First-principles data

Q: What does r²SCAN give for monoclinic Mo₄V (space group C2/m, no. 12)?
A: The shear modulus G is 114 GPa, the E-modulus is 298 GPa, the Poisson ratio (ν) is 0.31, the density ρ is 9.53 g/cm^3, the bulk modulus B is 259 GPa and the universal elastic anisotropy (AU) is 0.36.

Q: What does r²SCAN give for orthorhombic Al₄AuPtCa₂ (space group Amm2, no. 38)?
A: The shear modulus G is 45.1 GPa, the E-modulus is 110 GPa, the Poisson ratio (ν) is 0.22, the density ρ is 5.99 g/cm^3, the bulk modulus B is 60.5 GPa and the universal elastic anisotropy (AU) is 0.74.

Q: What does r²SCAN+rVV10 give for rhombohedral BeK₂Rb₂P₂ (space group R3̄m, no. 166)?
A: The shear modulus G is 7.1 GPa, the E-modulus is 19.1 GPa, the Poisson ratio (ν) is 0.33, the density ρ is 2.26 g/cm^3, the bulk modulus B is 18.8 GPa and the universal elastic anisotropy (AU) is 2.9.

Task: estimate the r²SCAN result for tetragonal RuFeYB₂ (space group I4̄m2, no. 119).
Answer: shear modulus G 80.8 GPa, E-modulus 189 GPa, Poisson ratio (ν) 0.17, density ρ 6.82 g/cm^3, bulk modulus B 95.6 GPa and universal elastic anisotropy (AU) 0.55

Task: estimate the r²SCAN result for tetragonal V₃B₂ (space group P4/mbm, no. 127).
Answer: shear modulus G 214 GPa, E-modulus 508 GPa, Poisson ratio (ν) 0.19, density ρ 5.93 g/cm^3, bulk modulus B 270 GPa and universal elastic anisotropy (AU) 0.06
Experimentally, V3B2 (P4/mbm) has a density of 5.75 g/cm³ (tetragonal, theoretical (X-ray) density).

Q: What does r²SCAN+rVV10 give for tetragonal La₅PSe₄ (space group I4/mmm, no. 139)?
A: The shear modulus G is 39.0 GPa, the E-modulus is 99.9 GPa, the Poisson ratio (ν) is 0.28, the density ρ is 6.18 g/cm^3, the bulk modulus B is 76.5 GPa and the universal elastic anisotropy (AU) is 2.3.

Task: estimate the r²SCAN+rVV10 result for Zr(NH3)F4 (space group P-1).
Answer: shear modulus G 23.8 GPa, E-modulus 59.9 GPa, Poisson ratio (ν) 0.26, density ρ 3.55 g/cm^3, bulk modulus B 40.5 GPa and universal elastic anisotropy (AU) 0.95

Q: What does r²SCAN give for monoclinic Nb₂RaFr₂O₇ (space group C2/m, no. 12)?
A: The shear modulus G is 23.4 GPa, the E-modulus is 58.5 GPa, the Poisson ratio (ν) is 0.25, the density ρ is 7.55 g/cm^3, the bulk modulus B is 35.1 GPa and the universal elastic anisotropy (AU) is 3.4.

Q: What does r²SCAN give for orthorhombic Pd₅Hf (space group Cmmm, no. 65)?
A: The shear modulus G is 73.6 GPa, the E-modulus is 195 GPa, the Poisson ratio (ν) is 0.32, the density ρ is 12.6 g/cm^3, the bulk modulus B is 185 GPa and the universal elastic anisotropy (AU) is 0.53.

Task: estimate the r²SCAN result for cubic GaIn₈Ag₃ (space group Pm3̄m, no. 221).
Answer: shear modulus G 14.7 GPa, E-modulus 40.3 GPa, Poisson ratio (ν) 0.37, density ρ 7.47 g/cm^3, bulk modulus B 52.6 GPa and universal elastic anisotropy (AU) 0.13

Task: estimate the r²SCAN+rVV10 result for C5H7N2O3PZn (space group P21/c).
Answer: shear modulus G 9.5 GPa, E-modulus 24.3 GPa, Poisson ratio (ν) 0.29, density ρ 2.17 g/cm^3, bulk modulus B 18.8 GPa and universal elastic anisotropy (AU) 0.74

Q: What does r²SCAN give for monoclinic Sr₂YTaO₆ (strontium yttrium tantalate) (space group C2/m, no. 12)?
A: The shear modulus G is 73.4 GPa, the E-modulus is 189 GPa, the Poisson ratio (ν) is 0.29, the density ρ is 6.36 g/cm^3, the bulk modulus B is 149 GPa and the universal elastic anisotropy (AU) is 0.30.

Q: What does r²SCAN give for orthorhombic BiAg₅Sc₆ (space group Immm, no. 71)?
A: The shear modulus G is 28.3 GPa, the E-modulus is 76.1 GPa, the Poisson ratio (ν) is 0.35, the density ρ is 6.78 g/cm^3, the bulk modulus B is 82.8 GPa and the universal elastic anisotropy (AU) is 1.5.

Q: What does r²SCAN give for tetragonal Li₂KPS₄ (space group I4̄2m, no. 121)?
A: The shear modulus G is 18.3 GPa, the E-modulus is 45.9 GPa, the Poisson ratio (ν) is 0.26, the density ρ is 2.06 g/cm^3, the bulk modulus B is 30.4 GPa and the universal elastic anisotropy (AU) is 0.32.

Q: What does r²SCAN give for orthorhombic ReCeB₄ (space group Pbam, no. 55)?
A: The shear modulus G is 203 GPa, the E-modulus is 475 GPa, the Poisson ratio (ν) is 0.17, the density ρ is 9.58 g/cm^3, the bulk modulus B is 241 GPa and the universal elastic anisotropy (AU) is 0.04.

Q: What does r²SCAN give for Y3Mg3CuAuZn (space group P-6)?
A: The shear modulus G is 29.0 GPa, the E-modulus is 75.9 GPa, the Poisson ratio (ν) is 0.31, the density ρ is 5.52 g/cm^3, the bulk modulus B is 65.7 GPa and the universal elastic anisotropy (AU) is 1.2.

Q: What does r²SCAN+rVV10 give for Ba3OTe2 (space group Pnma)?
A: The shear modulus G is 18.0 GPa, the E-modulus is 45.5 GPa, the Poisson ratio (ν) is 0.26, the density ρ is 5.20 g/cm^3, the bulk modulus B is 31.5 GPa and the universal elastic anisotropy (AU) is 0.29.

Task: estimate the r²SCAN result for rhombohedral CaGeSi (space group R3m, no. 160).
Answer: shear modulus G 49.2 GPa, E-modulus 117 GPa, Poisson ratio (ν) 0.19, density ρ 3.37 g/cm^3, bulk modulus B 61.9 GPa and universal elastic anisotropy (AU) 0.07

Q: What does r²SCAN give for rhombohedral Pt₂MnLa (space group R3̄m, no. 166)?
A: The shear modulus G is 39.9 GPa, the E-modulus is 106 GPa, the Poisson ratio (ν) is 0.33, the density ρ is 11.4 g/cm^3, the bulk modulus B is 103 GPa and the universal elastic anisotropy (AU) is 0.29.

Q: What does r²SCAN give for Pd12In3Al (space group P4/mmm)?
A: The shear modulus G is 40.9 GPa, the E-modulus is 113 GPa, the Poisson ratio (ν) is 0.39, the density ρ is 11 g/cm^3, the bulk modulus B is 165 GPa and the universal elastic anisotropy (AU) is 3.0.

Task: estimate the r²SCAN result for hexagonal Ir₃SrB₂ (space group P6/mmm, no. 191).
Answer: shear modulus G 138 GPa, E-modulus 347 GPa, Poisson ratio (ν) 0.25, density ρ 13.9 g/cm^3, bulk modulus B 235 GPa and universal elastic anisotropy (AU) 0.06

Task: estimate the r²SCAN result for Sr2PdGa3Al4 (space group P-4m2).
Answer: shear modulus G 32.2 GPa, E-modulus 83.1 GPa, Poisson ratio (ν) 0.29, density ρ 4.80 g/cm^3, bulk modulus B 65.8 GPa and universal elastic anisotropy (AU) 0.04

Q: What does r²SCAN+U give for triclinic Ni₂MgAsO₆ (space group P1, no. 1)?
A: The shear modulus G is 94.1 GPa, the E-modulus is 242 GPa, the Poisson ratio (ν) is 0.28, the density ρ is 5.42 g/cm^3, the bulk modulus B is 187 GPa and the universal elastic anisotropy (AU) is 0.23.

Task: estimate the r²SCAN+U+rVV10 result for monoclinic Fe₂(C₂O₄)(HPO₄)₂·4H₂O (space group P2₁/c, no. 14).
Answer: shear modulus G 21.9 GPa, E-modulus 55.7 GPa, Poisson ratio (ν) 0.27, density ρ 2.57 g/cm^3, bulk modulus B 39.6 GPa and universal elastic anisotropy (AU) 1.1